## LaCu2GeSi in I4mm, #107
GGA-PBEsol results
elastic constant C33: 171.2 GPa
elastic constant C44: 80.66 GPa
ν_H: 0.254
v_L (polycrystal): 5.309 km/s
aggregate shear-wave velocity V_S: 3.048 km/s
Debye temperature (elastic): 391.6 K

## In3NAsSb in P3m1, #156
r²SCAN results
remark: doubtful
e-ph resistivity at 300 K (I ∥ ab): 79.74 μΩ cm
phonon resistivity ρ_ph parallel to c at T = 300 K: 264.9 μΩ cm
electron-phonon mass enhancement parameter λ: 0.327
electronic MFP λ_e (T = 300 K): 7.156 nm

## BiGaSe3 in R3m
DFT-LDA results
calculated band gap E_g: 0.18 eV

## LaCuZnGa2 in I-4m2, #119
HSE results
calculated band gap E_g: 0.00 eV

## MnP-type NiSi
DFT-LDA results
mean density of states in a window of roughly ±0.2 eV centred on E_F: 0.250 states/eV per atom

## MgZn3S2Se2 in R-3m, #166, at the lattice parameters of MgCd3S2Se2
HSE results
calculated minimum direct energy gap: 0.765 eV

## Ca2SbI in R-3m, #166
r²SCAN results
bulk modulus: 27 GPa

## Y2ZnIn in P4/mmm, -1.2% uniaxial strain along [001]
GGA-PBEsol results
mean density of states in a window of roughly ±0.2 eV centred on E_F: 0.721 states/eV per atom
Fermi velocity averaged over the Fermi surface: 3.069 10⁵ m/s
strain energy E_s: 0.385 meV/atom
uniaxial normal stress (compression negative): -0.621 GPa